Simulation summary

potassium tetrabromopalladate(II) (K2PdBr4) (space group P4/mmm, tetragonal) by optB86b-vdW → energy to give off solid Br 0.51 eV per Br atom
RbTl4Br5 (space group Immm) by rev-vdW-DF2 → energy to give off solid Br 1.70 eV per Br atom
Sr4BiBr5 (space group Immm, orthorhombic) by r2SCAN+rVV10 (remark: the crystal is unstable) → energy to give off solid Br 3.54 eV per Br atom
Cs2FeBr6 (space group Fm-3m, cubic) by r2SCAN+rVV10 → energy to give off solid Br 0.15 eV per Br atom, mass that the first step gives off as Br 10.0 %
PtSe2Br6 (space group P-1, triclinic) by rev-vdW-DF2 (remark: the crystal is unstable) → energy to give off solid Br -0.02 eV per Br atom
Ba2Sr2BiBr5 (space group Immm, orthorhombic) by r2SCAN+rVV10 (remark: the crystal is unstable) → energy to give off solid Br 2.83 eV per Br atom
AsSBr (space group P2_1/c, monoclinic) by r2SCAN+D4 → energy to give off solid Br 0.64 eV per Br atom, mass that the first step gives off as Br 42.8 %
Ba2PdBr2 (space group P-3m1, trigonal) by optB86b-vdW (remark: the crystal is unstable) → energy to give off solid Br 2.49 eV per Br atom